crystal; case; theory; remark; formation energy ΔE_f with the Fermi level at the center of the bandgap [eV]; preferred defect charge q with the electron chemical potential at mid-gap [e]
C-type Dy₂O₃; Y_Dy, Wyckoff site 8a, coordination number 6 with O ligands, mean distance 2.28 Å, each chemical potential equal to the energy per atom of the pure element; r2SCAN with HSE06 band edges; "the guest's 4f shell is frozen; not checked against measurements"; -0.24; 0.00